Calculated properties

RPBE//rev-vdW-DF2 gives the reaction Co(Me-amd)2(g) + 7 CH3CH2OH(g) → Co(s) + 7 CH3CHO(g) + 2 N2(g) + 8 CH4(g) (Me-amd: N,N'-dimethylacetamidinate) (remark: this method missed its lab check, putting depositions too far uphill) a reaction energy without zero-point or thermal corrections of -3.61 eV, a ΔG at 200 °C with each gas at 1 bar of -10.86 eV, a ΔG at 300 °C with each gas at 1 bar of -12.12 eV and a ΔG at 400 °C with each gas at 1 bar of -13.37 eV. optB88-vdW//rev-vdW-DF2 gives the reaction W(CO)6(g) + 3 O2(g) → W(s) + 6 CO2(g) (remark: this method missed its lab check, putting depositions too far uphill) a reaction energy without zero-point or thermal corrections of -13.91 eV, a ΔG at 200 °C with each gas at 1 bar of -14.59 eV, a ΔG at 300 °C with each gas at 1 bar of -14.75 eV and a ΔG at 400 °C with each gas at 1 bar of -14.92 eV. r2SCAN+rVV10//rev-vdW-DF2 predicts that the reaction Zr(CH3O)(MeCp)2(CH3)(g) + 25/6 Al(CH3CH(CH2)CH3)3(g) → ZrAl3(s) + 7/6 Al(MeCp)(g) + cyclo[C(CH2)CHCHCHCH](g) + 25/4 CH3CH(CH3)CH3(g) + 25/4 CH3C(CH2)CH3(g) + CO(g) + 35/12 H2(g) (remark: this method missed its lab check, putting depositions too far uphill) has a reaction energy without zero-point or thermal corrections of 6.85 eV, a ΔG at 200 °C with each gas at 1 bar of -3.49 eV, a ΔG at 300 °C with each gas at 1 bar of -5.42 eV and a ΔG at 400 °C with each gas at 1 bar of -7.33 eV. rev-vdW-DF2 gives the reaction Ru(dmpd)2(g) + 13 O3(g) → Ru(s) + 14 CO2(g) + 11 H2O(g) (dmpd: 2,4-dimethylpentadienyl) (remark: this method missed its lab check, putting depositions too far uphill) a reaction energy without zero-point or thermal corrections of -97.92 eV, a ΔG at 200 °C with each gas at 1 bar of -104.86 eV, a ΔG at 300 °C with each gas at 1 bar of -106.42 eV and a ΔG at 400 °C with each gas at 1 bar of -107.94 eV.